DFT results

Within r2SCAN+U, BiFeO3 [Pbam] is found to have a crystallographic density Dx of 7.98 g/cm^3 and an energy above the convex hull of competing phases of 26 meV atom⁻¹. When BiFeO3 (rhombohedral R3c) is measured, the density is 8.33 g/cm³ (powder, X-ray density, XRD Rietveld).
Within r2SCAN+rVV10, Ba3Sn2O4Te3 [R3m, rhombohedral] is found to have a crystallographic density Dx of 5.52 g/cm^3, an energy above the convex hull of competing phases of 113 meV atom⁻¹ and an energy of cohesion of 4.65 eV per atom.
Mn3GeN [I4/mcm, tetragonal] was studied in r2SCAN, where its crystallographic density Dx equals 6.66 g/cm^3, its energy above the convex hull of competing phases equals 9 meV atom⁻¹, its energy of cohesion equals 4.06 eV per atom and its total density of states (TDOS) at EF equals 0.39 per eV per atom.
KAuCl2 [I4/mcm, tetragonal] was studied in r2SCAN+rVV10, where its crystallographic density Dx equals 4.79 g/cm^3, its energy above the convex hull of competing phases equals 54 meV atom⁻¹ and its energy of cohesion equals 3.13 eV per atom.
Fe4GeN5 [I-4, tetragonal] was studied in r2SCAN, where its crystallographic density Dx equals 5.46 g/cm^3, its energy above the convex hull of competing phases equals 15 meV atom⁻¹ and its energy of cohesion equals 4.78 eV per atom.
Within r2SCAN+rVV10, BaLa2S4 [C2/m, monoclinic] is found to have a crystallographic density Dx of 4.39 g/cm^3 and an energy of cohesion of 5.73 eV per atom. Experiment gives BaLa2S4 (Th3P4 type, I-43d) a density of 5.09 g/cm³ (X-ray density).
Within PBE, CrO2Cl2 [Fdd2, orthorhombic] is found to have a crystallographic density Dx of 1.64 g/cm^3, an energy above the convex hull of competing phases of -62 meV atom⁻¹ and an energy of cohesion of 3.93 eV per atom.
NpFe2Ge2 [C2/m, monoclinic] was studied in r2SCAN, where its crystallographic density Dx equals 9.52 g/cm^3, its energy above the convex hull of competing phases equals -16 meV atom⁻¹, its energy of cohesion equals 4.64 eV per atom and its total density of states (TDOS) at EF equals 0.51 per eV per atom.
LaFe2Si2 [I4/mmm, tetragonal] was studied in r2SCAN, where its crystallographic density Dx equals 5.94 g/cm^3, its energy of cohesion equals 5.00 eV per atom and its total density of states (TDOS) at EF equals 0.53 per eV per atom.
Within r2SCAN, EuTl2 [P6_3/mmc, hexagonal] is found to have a crystallographic density Dx of 10.34 g/cm^3, an energy above the convex hull of competing phases of -22 meV atom⁻¹, an energy of cohesion of 2.55 eV per atom and a total density of states (TDOS) at EF of 0.20 per eV per atom.
Within r2SCAN, Pt4Sb5As3 [R3] is found to have a crystallographic density Dx of 10.58 g/cm^3, an energy above the convex hull of competing phases of 32 meV atom⁻¹, an energy of cohesion of 4.19 eV per atom and a total density of states (TDOS) at EF of 0.019 per eV per atom.
Within r2SCAN, CaCo2Si5 [P4mm, tetragonal] is found to have a crystallographic density Dx of 4.28 g/cm^3, an energy above the convex hull of competing phases of 107 meV atom⁻¹, an energy of cohesion of 4.71 eV per atom and a total density of states (TDOS) at EF of 0.43 per eV per atom.